First-principles data

With r2SCAN on HSE06 geometries, we obtain for a P-for-Si substitution paired with a F-for-C substitution (PSi–FC) in 4H-silicon carbide (4H polytype, charge +1, spin 1/2, on the hexagonal site of Si and the quasi-cubic site of C, about C1 symmetry, nucleus: Si with 4 C at 1.88 to 1.89 Å, 2.94 Å from the atom with the most spin) a net spin on the atom (in its Voronoi cell) of 0.027 electrons.

Calculations on substitutional Au (AuSi) in diamond cubic silicon (charge 0, spin 1/2, about C1 symmetry, nucleus: Si with 3 Si at 2.33 to 2.38 Å and 1 Au at 2.44 Å, 3.97 Å from the atom with the most spin) with HSE06 hybrid DFT (remark: not the lowest state that a search found; the ground state is unsure) yield a net spin on the atom (in its Voronoi cell) of 0.175 electrons, a net s spin on the atom (in its PAW sphere) of 0.009 electrons, a net p spin on the atom (in its PAW sphere) of 0.066 electrons and a net d spin on the atom (in its PAW sphere) of 0.002 electrons.

With r2SCAN on HSE06 geometries, we obtain for a Mg-for-Zr substitution (MgZr) in monoclinic zirconia (P2₁/c, No. 14) (charge -1, spin 1/2, about C1 symmetry, nucleus: O with 3 Zr at 2.05 to 2.20 Å, 2.71 Å from the atom with the most spin) (remark: this charge is never the stable one) a net spin on the atom (in its Voronoi cell) of 0.063 electrons.

Calculations on C on Si's site in beta-Si3N4 (P63/m) (charge -1, spin 1/2, about C1 symmetry, nucleus: Si with 4 N at 1.72 to 1.77 Å, 3.0 Å from the atom with the most spin) with DD-PBE0 on HSE06 geometries (remark: this charge is never the stable one) yield a net spin on the atom (in its Voronoi cell) of 0.023 electrons.

With HSE06 hybrid DFT, we obtain for a N-for-O substitution paired with a F-for-O substitution (NO–FO) in baddeleyite-type hafnium oxide (charge -1, spin 1/2, on the O site with 4 Hf at a mean 2.20 Å and the O site with 3 Hf at a mean 2.08 Å, about C1 symmetry, nucleus: Hf with 7 O at 2.05 to 2.26 Å, 5.65 Å from the atom with the most spin) a net spin on the atom (in its Voronoi cell) of 0.011 electrons, a net s spin on the atom (in its PAW sphere) of 0.001 electrons and a net d spin on the atom (in its PAW sphere) of 0.010 electrons.

With r2SCAN on HSE06 geometries, we obtain for a Nb-for-Si substitution (NbSi) in low quartz (silica) (charge 0, spin 1/2, about C2 symmetry, nucleus: Si with 4 O at 1.61 Å, 3.22 Å from the atom with the most spin, mean of 2 alike) a net spin on the atom (in its Voronoi cell) of 0.002 electrons.

With PBEsol on HSE06 geometries, we obtain for a Ti-for-Si substitution (TiSi) in Si₂N₂O (disilicon dinitride oxide) (Cmc2₁, No. 36) (charge -2, spin 1, about C1 symmetry, nucleus: Si with 1 O at 1.64 Å and 3 N at 1.65 to 1.75 Å, 3.07 Å from the atom with the most spin) (remark: this charge is never the stable one; the ground state is unsure) a net spin on the atom (in its Voronoi cell) of 0.015 electrons.

Calculations on an oxygen–hafnium divacancy (VO–VHf) in hafnon (hafnium silicate) (charge -3, spin 1/2, about Cs symmetry, nucleus: Hf with 8 O at 2.11 to 2.26 Å, 3.65 Å from the atom with the most spin) with PBEsol on HSE06 geometries yield a net spin on the atom (in its Voronoi cell) of 0.014 electrons.